Computed values

Q: What does PBEsol ΔSCF on r²SCAN+rVV10 geometries give for a surface Ge atom (bonded to 3 Ge, and to Cl of the adsorbate; 0.7 Å below the adsorbate-free surface's top heavy atom) beside intact adsorbed TaCl5 on bare Ge(100), with buckled dimers (p(2×2)) (coverage 0.78 per nm²) (remark: its lab check passed, but had no case like this; a 3p hole stands in for the 3d one)?
A: The Ge 3d5/2 core-level binding energy (CLBE, from the surface's pre-adsorption vacuum level, aligned to one measured peak) is 34.13 eV and the Ge 3d5/2 binding energy shift relative to the substrate peak is 0.30 eV.